Computed values

According to MACE-MPA-0 (machine-learned potential), NbZrPbBaO6 (space group I4/mmm) (remark: doubtful: the cell and its end members may not have kept one structure) has a mixing enthalpy with respect to P4/mmm BaPbNb2O6 and P4/mmm BaPbZr2O6 of 5.732 meV per atom.